We ran transition-state theory on r2SCAN+rVV10 on the reaction Mo(cht)(CO)3 → Mo(cht)(CO)2* + CO (Mo(cht)(CO)3 = tricarbonyl(cycloheptatriene)molybdenum) at a full inhibitor layer of acetylacetone (enol) (bound by Hacac + OH* → C5H7O2* + H2O; 3.6 per nm²) on a-Al2O3 (7.2 OH/nm²) (1.11 nm² cell, gas at 10 Pa) (remark: not checked against measurements; a surface atom is drawn up, over an unknown barrier; an unconfirmed saddle; one patch of a glass that a learned potential made; the slab has a lower form; with estimated vibrations) and found that its log10 of net reaction events per site per second at 150 °C, disregarding competing reactions is -27.1, its log10 of net reaction events per site per second at 250 °C, disregarding competing reactions is -22.3 and its log10 of net reaction events per site per second at 350 °C, disregarding competing reactions is -19.1.
When the reaction [C2H3O2]* + CoCp2 → C5H5* + [C2H3O2]Co(C5H5) (CoCp2 = bis(cyclopentadienyl)cobalt) at a full inhibitor layer of acetic acid (bound by AcOH + OH* → C2H3O2* + H2O; 3.4 per nm²) on a-SiO2 (4.1 OH/nm²) (1.45 nm² cell, gas at 10 Pa) is calculated with transition-state theory on optB88-vdW//r2SCAN+rVV10 (remark: not checked against measurements; a higher saddle may lie on the way; from a constrained structure, not a true saddle; one patch of a glass that a learned potential made; the slab has a lower form; with estimated vibrations), the log10 of net reaction events per site per second at 150 °C, disregarding competing reactions is -9.8, the log10 of net reaction events per site per second at 250 °C, disregarding competing reactions is -8.2 and the log10 of net reaction events per site per second at 350 °C, disregarding competing reactions is -7.1.
We ran transition-state theory on optB88-vdW//r2SCAN+rVV10 on the reaction SiH3Me → SiH2Me* + H* (opening one of the surface's Si-Si bonds; SiH3Me = methylsilane) on Si(100) (2×1) reconstructed surface with every dimer atom capped by one H (1.18 nm² cell, gas at 10 Pa) (remark: r2SCAN+rVV10 missed its lab check on sticking probabilities) and found that its log10 of net reaction events per site per second at 150 °C, disregarding competing reactions is -20.3, its log10 of net reaction events per site per second at 250 °C, disregarding competing reactions is -16.0, its log10 of net reaction events per site per second at 350 °C, disregarding competing reactions is -13.1 and its log10 of net reaction events per site per second at 450 °C, disregarding competing reactions is -10.9.
We ran transition-state theory on optB88-vdW//r2SCAN+rVV10 on the reaction Ru(cymene)(chd) → Ru(cymene)* + chd* (Ru(cymene)(chd) = (1,3-cyclohexadiene)(p-cymene)ruthenium) at a full inhibitor layer of acetic acid (bound by AcOH → C2H3O2* + ½ H2; 7.6 per nm²), less one molecule per cell, on bare ruthenium(0001) (1.57 nm² cell, gas at 10 Pa) (remark: not checked against measurements; a surface atom is drawn up, over an unknown barrier; from a constrained structure, not a true saddle; its electronic state is in doubt; the final products' energy is unknown; with estimated vibrations) and found that its log10 of net reaction events per site per second at 150 °C, disregarding competing reactions is -76.6, its log10 of net reaction events per site per second at 250 °C, disregarding competing reactions is -62.5 and its log10 of net reaction events per site per second at 350 °C, disregarding competing reactions is -52.9.
We ran transition-state theory on optB88-vdW//r2SCAN+rVV10 on the reaction [C4H4N]* + Ru(tmm)(CO)3 → [C4H4N]Ru(tmm)(CO)2* + CO (Ru(tmm)(CO)3 = tricarbonyl(trimethylenemethane)ruthenium) at a full inhibitor layer of pyrrole (bound by pyrrole → C4H4N* + ½ H2; 3.9 per nm²) on bare TiN(100) slab (1.78 nm² cell, gas at 10 Pa) (remark: not checked against measurements; a higher saddle may lie on the way; from a constrained structure, not a true saddle; other bonds change too; with estimated vibrations) and found that its log10 of net reaction events per site per second at 150 °C, disregarding competing reactions is -19.4, its log10 of net reaction events per site per second at 250 °C, disregarding competing reactions is -16.1 and its log10 of net reaction events per site per second at 350 °C, disregarding competing reactions is -13.9.
We ran transition-state theory on r2SCAN+rVV10 on the reaction O-H* + Ru(tmm)(CO)3 → O-Ru(CO)3(tmm·H)* (Ru(tmm)(CO)3 = tricarbonyl(trimethylenemethane)ruthenium) at a full inhibitor layer of acetylacetone (enol) (bound by Hacac + OH* → C5H7O2* + H2O; 2.8 per nm²), less one molecule per cell, on Cu2O(100) with a bridging OH density of 5.6 nm⁻², as a model of the native oxide on Cu (1.43 nm² cell, gas at 10 Pa) (remark: not checked against measurements; the product can fall back, so it assumes a further step that takes 1 s; with estimated vibrations) and found that its log10 of net reaction events per site per second at 150 °C, disregarding competing reactions is -11.5, its log10 of net reaction events per site per second at 250 °C, disregarding competing reactions is -12.0 and its log10 of net reaction events per site per second at 350 °C, disregarding competing reactions is -12.3.
We ran transition-state theory on r2SCAN+rVV10 on the reaction [C11H19O2]* + HfCl4 → Cl* + [C11H19O2]HfCl3* at a full inhibitor layer of 2,2,6,6-tetramethyl-3,5-heptanedione (enol) (bound by Hthd → C11H19O2* + ½ H2; 1.3 per nm²) on bare W(110) (1.48 nm² cell, gas at 10 Pa) (remark: not checked against measurements; from a constrained structure, not a true saddle; the product can fall back, so it assumes a further step that takes 1 s; the top may be a constrained point on the way into the layer; with estimated vibrations) and found that its log10 of net reaction events per site per second at 150 °C, disregarding competing reactions is -16.1, its log10 of net reaction events per site per second at 250 °C, disregarding competing reactions is -15.7 and its log10 of net reaction events per site per second at 350 °C, disregarding competing reactions is -15.4.
We ran transition-state theory on rev-vdW-DF2//r2SCAN+rVV10 on the reaction O-H* + ZrCp(NMe2)3 → O-Zr(C5H5)(NMe2)2* + HNMe2 (ZrCp(NMe2)3 = (cyclopentadienyl)tris(dimethylamido)zirconium) on a-HfO2 (6.7 OH/nm²) (1.19 nm² cell, gas at 10 Pa) (remark: this method missed its lab check on sticking probabilities; an upper limit; includes a rearrangement of the surface; no saddle was found; one patch of a glass that a learned potential made) and found that its log10 of net reaction events per site per second at 150 °C, disregarding competing reactions is 4.2, its log10 of net reaction events per site per second at 250 °C, disregarding competing reactions is 4.1, its log10 of net reaction events per site per second at 350 °C, disregarding competing reactions is 3.9 and its log10 of net reaction events per site per second at 450 °C, disregarding competing reactions is 3.2.
We ran transition-state theory on r2SCAN+rVV10 on the reaction [C2H5O]* + Hf(NMe2)4 → NMe2* + [C2H5O]Hf(NMe2)3 (Hf(NMe2)4 = tetrakis(dimethylamido)hafnium) at a full inhibitor layer of ethanol (bound by EtOH → C2H5O* + ½ H2; 4.7 per nm²) on bare copper(111) (1.48 nm² cell, gas at 10 Pa) (remark: not checked against measurements; from a constrained structure, not a true saddle; the separated products may be too high; with estimated vibrations) and found that its log10 of net reaction events per site per second at 150 °C, disregarding competing reactions is -5.2, its log10 of net reaction events per site per second at 250 °C, disregarding competing reactions is -5.3 and its log10 of net reaction events per site per second at 350 °C, disregarding competing reactions is -5.3.
We ran transition-state theory on optB88-vdW//r2SCAN+rVV10 on the reaction [C2H3O2]* + Mo(PhEt)2 → [C2H3O2]Mo(PhEt)* + PhEt (Mo(PhEt)2 = bis(ethylbenzene)molybdenum) at a full inhibitor layer of acetic acid (bound by AcOH + NH2* → C2H3O2* + NH3; 4.3 per nm²) on a-Si3N4 surface bearing 4.3 NH2 groups and 4.3 NH groups per nm² (1.16 nm² cell, gas at 10 Pa) (remark: not checked against measurements; crowded by its periodic images; from a constrained structure, not a true saddle; its edge-sharing tetrahedra may be unusually reactive; one patch of a glass that a learned potential made; the slab has a lower form; the top may be a constrained point on the way into the layer; with estimated vibrations) and found that its log10 of net reaction events per site per second at 150 °C, disregarding competing reactions is -17.8, its log10 of net reaction events per site per second at 250 °C, disregarding competing reactions is -15.0 and its log10 of net reaction events per site per second at 350 °C, disregarding competing reactions is -13.0.
When the reaction MoCl5 → MoCl4* + Cl* at a full inhibitor layer of aniline (bound by aniline + OH* → C6H6N* + H2O; 3.6 per nm²) on wurtzite CoO(0001) with 5.7 bridging OH per nm² (a model of native cobalt oxide) (1.40 nm² cell, gas at 10 Pa) is calculated with transition-state theory on rev-vdW-DF2//r2SCAN+rVV10 (remark: not checked against measurements; from a constrained structure, not a true saddle; its electronic state is in doubt; other bonds change too; the adsorbed precursor is ionized, so this holds only at about one per cell; the product can fall back, so it assumes a further step that takes 1 s; the rate leaves out the wait in a deeper state, so may be far too fast; the top may be a constrained point on the way into the layer; this method nearly closes the oxide's gap; with estimated vibrations), the log10 of net reaction events per site per second at 250 °C, disregarding competing reactions is 4.1, the log10 of net reaction events per site per second at 400 °C, disregarding competing reactions is 3.0 and the log10 of net reaction events per site per second at 550 °C, disregarding competing reactions is 0.0.
We ran transition-state theory on rev-vdW-DF2//r2SCAN+rVV10 on the reaction HfCl4 → HfCl3* + Cl* at a full inhibitor layer of aniline (bound by aniline + OH* → C6H6N* + H2O; 3.8 per nm²), less one molecule per cell, on disordered RuO2 layer on Ru(0001), with 3.8 OH per nm² (a model of ruthenium's native oxide) (1.57 nm² cell, gas at 10 Pa) (remark: not checked against measurements; an upper limit; its electronic state is in doubt; one patch of a glass that a learned potential made; with estimated vibrations) and found that its log10 of net reaction events per site per second at 150 °C, disregarding competing reactions is 4.2, its log10 of net reaction events per site per second at 250 °C, disregarding competing reactions is 4.1 and its log10 of net reaction events per site per second at 350 °C, disregarding competing reactions is 3.8.
When the reaction O-H* + Hf(NMe2)4 → O-Hf(NMe2)3* + HNMe2 (Hf(NMe2)4 = tetrakis(dimethylamido)hafnium) at a full inhibitor layer of acetic acid (bound by AcOH + OH* → C2H3O2* + H2O; 3.4 per nm²), less one molecule per cell, on a-WO3 surface (4.1 OH nm⁻²) representing the native oxide of tungsten (1.46 nm² cell, gas at 10 Pa) is calculated with transition-state theory on rev-vdW-DF2//r2SCAN+rVV10 (remark: not checked against measurements; from a constrained structure, not a true saddle; its electronic state is in doubt; may be too low, as electrons probably enter the slab's coarsely sampled conduction band; one patch of a glass that a learned potential made; the constraint may raise the top; with estimated vibrations), the log10 of net reaction events per site per second at 150 °C, disregarding competing reactions is -0.2, the log10 of net reaction events per site per second at 250 °C, disregarding competing reactions is -1.2 and the log10 of net reaction events per site per second at 350 °C, disregarding competing reactions is -1.8.
We ran transition-state theory on optB88-vdW//r2SCAN+rVV10 on the reaction Mo(NtBu)2(NMe2)2 → Mo(NtBu)(NMe2)2* + NtBu* (Mo(NtBu)2(NMe2)2 = bis(tert-butylimido)bis(dimethylamido)molybdenum) at a full inhibitor layer of trimethoxy(propyl)silane (bound by Si(nPr)(OMe)3 → SiC5H13O2* + CH2O* + ½ H2; 2.0 per nm²), less one molecule per cell, on bare molybdenum(110) (1.54 nm² cell, gas at 10 Pa) (remark: not checked against measurements; a structure isn't fully relaxed; from a constrained structure, not a true saddle; the final products' energy is unknown; the inhibitors move aside, over an unknown barrier; the top may be a constrained point on the way into the layer; with estimated vibrations) and found that its log10 of net reaction events per site per second at 150 °C, disregarding competing reactions is -43.4, its log10 of net reaction events per site per second at 250 °C, disregarding competing reactions is -35.8 and its log10 of net reaction events per site per second at 350 °C, disregarding competing reactions is -31.0.
When the reaction Ru(EtCp)* + H2 → RuH(EtCp)* + H* (with that H on an atom that held the fragment) on hydroxylated monoclinic ZrO2(-111), with 4.5 bridging OH per nm², carrying the product of O-H* + Ru(EtCp)2 → O-Ru(EtCp)* + EtCpH (1.33 nm² cell, gas at 10 Pa) is calculated with transition-state theory on optB88-vdW//r2SCAN+rVV10 (remark: not checked against measurements; the precursor's own reaction is doubtful; the product can fall back, so it assumes a further step that takes 1 s), the log10 of net reaction events per site per second at 150 °C, disregarding competing reactions is -15.1, the log10 of net reaction events per site per second at 250 °C, disregarding competing reactions is -14.2, the log10 of net reaction events per site per second at 350 °C, disregarding competing reactions is -13.6 and the log10 of net reaction events per site per second at 450 °C, disregarding competing reactions is -13.2.